First-principles data

An In atom (neighbours O at 2.15, 2.18, 2.19 and 2.42 Å; H at 1.80 Å; nearest metal In at 3.19 Å; 1.8 Å from the defect) at an O vacancy holding two H (charge +2; as one H on metal and a hydroxyl; the missing O was bonded to 4 In; nearest metals In at 2.0 Å, In at 2.3 Å, In at 2.4 Å, In at 3.0 Å and In at 3.7 Å) in glassy In2O3 was studied in r2SCAN (remark: not checked against measurements; a learned potential made the glass; without the cell's charged background, about 0.2 eV higher per unit of positive charge; with the core hole its sign may differ), where its initial-state contribution to the In 1s binding energy shift from the average over In atoms in the defect-free film equals 0.52 eV and its initial-state indium 1s core-electron binding energy minus that of the same atom without the defect equals 0.20 eV.
Within r2SCAN, an In atom (bonded to 5 O; to 6 O without the defect; 2.27 Å from the defect) at an O vacancy (charge 0; the missing O was bonded to 3 In and 1 Zn; nearest metals Zn at 1.6 Å, In at 2.0 Å, In at 2.3 Å, In at 2.5 Å and Zn at 3.0 Å) in glassy InGaZnO4 (remark: not checked against measurements; a learned potential made the glass; with the core hole its sign may differ) is found to have an initial-state contribution to the In 1s binding energy shift from the average over In atoms in the defect-free film of 0.39 eV and an initial-state indium 1s core-electron binding energy minus that of the same atom without the defect of 0.43 eV.